Simulation summary

* amorphous InGaZnO4 of low density (4.75 g/cm³), In atom (bonded to 5 O; to 4 O without the defect; 2.79 Å from the defect) at interstitial H (charge -1; as a hydroxyl; nearest metals Ga at 2.4 Å, Zn at 2.6 Å, In at 2.8 Å, Zn at 3.3 Å and Zn at 3.4 Å): r2SCAN (remark: such values missed their lab check, which had only other elements; a learned potential made the glass; metals trap two of the electrons, and in HSE06 such forms are almost never as stable as charge +1; includes a lasting rearrangement of the glass) quadrupole coupling C_Q of ¹¹⁵In 302 MHz, field-gradient asymmetry η 0.74
* a-SiO2 terminated by OH at an areal density of 4.1 nm⁻², band of the rock of CH3 bonded to N (the higher in wavenumber of 2 such; 3 modes per cell) at the reacting site before the step O-H* + O-Hf(NEtMe)3* → (O)2Hf(NEtMe)2* + HNEtMe (earlier: Hf(NEtMe)4 binds at O-H and loses NEtMe as HNEtMe), 1.5 nm² cell: r2SCAN+rVV10 (remark: one small patch, and a learned potential made the glass) share of the named motion in the band 36 %
* monoclinic HfO2, Ta_i, charge +2, spin 1/2, about C1 symmetry, nucleus: Ta with 7 O at 2.07 to 2.39 Å and 2 Hf at 2.54 to 2.76 Å, part of the defect and with the most spin: PBEsol on HSE06 geometries (remark: transition-metal guests' couplings missed their lab check; much of the isotropic part may be the PAW potential's error; the PAW potential made test molecules' isotropic parts too large; the orbital term is left out, and may be large; the isotropic part lacks core polarization) isotropic ¹⁸¹Ta hyperfine coupling a 238 MHz
* TiCl4 adsorbed on chlorinated rutile TiO2(110), with 2.6 terminal Cl and 2.6 bridging Cl per nm², coverage 0.87 per nm², intact: r2SCAN+rVV10 deformation energy of the surface 0.46 eV, deformation energy of the adsorbate 0.87 eV, interaction energy of the deformed adsorbate and surface -1.99 eV, nonlocal dispersion term of the adsorption energy -0.49 eV, zero-point energy change on adsorption 0.02 eV, highest harmonic wavenumber of the adsorbate 485 cm-1
* bare Mo(110), C atom (in C2H6In; bonded to 3 H and In, and to Mo of the surface) of the adsorbed product of the step InMe3 → InMe2* + Me*, coverage 0.89 per nm²: r2SCAN on r2SCAN+rVV10 geometries (remark: the product may have lower forms) Bader charge of C (ground state) -0.49 e, Bader charge of C (with the core hole, counting its charge) -1.26 e, adsorbate's gain of Bader electrons with the core hole (which overstates the charge transfer) 0.68